Computed values

Within transition-state theory on rev-vdW-DF2//r2SCAN+rVV10, the reaction HfCl4 → HfCl3* + Cl* at a full inhibitor layer of (dimethylamino)trimethylsilane (bound by SiMe3(NMe2) → SiC5H14N* + ½ H2; 1.8 per nm²), less one molecule per cell, on clean (111) surface of platinum (1.67 nm² cell, gas at 10 Pa) (remark: not checked against measurements; an unconfirmed saddle; the product can fall back, so it assumes a further step that takes 1 s; with estimated vibrations) is found to have a log10 of the net rate per site in s⁻¹ at 150 °C, for this reaction in the absence of competing ones of -2.5, a log10 of the net rate per site in s⁻¹ at 250 °C, for this reaction in the absence of competing ones of -1.8 and a log10 of the net rate per site in s⁻¹ at 350 °C, for this reaction in the absence of competing ones of -1.4.
Within scalar-relativistic r2SCAN, a neutral Cr atom interacting with a neutral As atom in vacuum (lowest electronic state found, relative to the separate atoms) (remark: not checked against measurements) is found to have an interatomic potential energy U(r) at r = 0.6 Å of 711.9 eV, an interatomic potential energy U(r) at r = 0.7 Å of 428.7 eV, an interatomic potential energy U(r) at r = 0.8 Å of 267.7 eV, an interatomic potential energy U(r) at r = 0.9 Å of 167.8 eV, an interatomic potential energy U(r) at r = 1 Å of 105.6 eV and an interatomic potential energy U(r) at r = 1.1 Å of 66.79 eV.
Within HSE06 ΔSCF on r2SCAN geometries, the F_O-v_Hf complex in m-hafnium dioxide (charge -3, on the O site with 3 Hf at 2.04 to 2.14 Å, atom: O with 2 Hf at 1.92 to 1.98 Å, 2.2 Å from the defect) (remark: such values missed their lab check) is found to have an O 1s XPS chemical shift vs. the equivalent site in the defect-free crystal of -1.61 eV and an O 1s XPS chemical shift vs. the mean of all oxygen sites in the defect-free crystal of -1.87 eV.
wurtzite-structure AlN containing 8.33 at.% calcium and 8.33 at.% germanium relative to total cations (stress-free, one quasi-random Al40Ca4Ge4N48 cell) was studied in HSE06 on r2SCAN+rVV10 geometries (remark: this method missed its lab check), where its calculated band gap (counting any defect levels) equals 3.9 eV.